Formula & Space group & Method & Volume-normalised absorption cross-section of a small spherical particle in water over 400–700 nm [μm²/μm³] & Volume-normalised absorption cross-section of a small spherical particle in water over 700–1350 nm [μm²/μm³] \\
\hline
Ga$_2$Mn & P4/mmm, #123 & DFT (r2SCAN) & 9.8 & 8.8 \\
Ga$_2$Mn$_6$Sn$_4$Y & P6/mmm, #191 & DFT (r2SCAN) & 18 & 4.9 \\
WMo4Cr & P4/mmm & DFT (r2SCAN) & 9.1 & 3.9 \\
Ag$_2$Mg$_4$Pt & R$\bar{3}$m, #166 & DFT (r2SCAN) & 20 & 3.7 \\
Al$_9$Mg$_2$Zn & P4/mmm, #123 & DFT (r2SCAN) & 3.3 & 1.4 \\
B$_2$PtRh$_2$ & Cc, #9 & DFT (r2SCAN) & 14 & 5.9 \\
Mo$_2$Zr & P6$_3$/mmc, #194 & DFT (r2SCAN) & 9.9 & 3.0 \\
PoZr & P6$_3$/mmc, #194 & DFT (r2SCAN) & 17 & 5.4 \\
La$_2$PdRh$_4$Sb$_3$ & P$\bar{4}$m2, #115 & DFT (r2SCAN) & 17 & 6.1 \\
Nb2BSb & P63/mmc & DFT (r2SCAN) & 14 & 4.4 \\
MoIr3 & Pmmn & DFT (r2SCAN) & 6.1 & 2.6 \\
MgRu$_5$Si$_2$Zr$_2$ & P4/mbm, #127 & DFT (r2SCAN) & 11 & 4.5 \\
Ga$_4$Ir$_2$ScZr & Amm2, #38 & DFT (r2SCAN) & 16 & 5.1 \\
Au$_5$IrZn$_6$ & C2/m, #12 & DFT (r2SCAN) & 19 & 2.8 \\
U2SbN2 & I4/mmm & DFT (r2SCAN) & 12 & 4.9 \\
Mo$_3$Ti$_3$V$_2$ & Immm, #71 & DFT (r2SCAN) & 12 & 4.1 \\